We ran r2SCAN on a (0 0 1)-oriented pyrite-type ruthenium disulfide surface (5.6 Å thick film) and found that its calculated energy band gap is 1.12 eV. Experimentally, bulk RuS2 (laurite, Pa-3) has a band gap of 1.4 eV (approximate value).
We ran PBEsol on a (1 1 0)-oriented face-centered cubic ruthenium surface (5.3 Å thick film) and found that its γ_surf is 3.26 J m-2.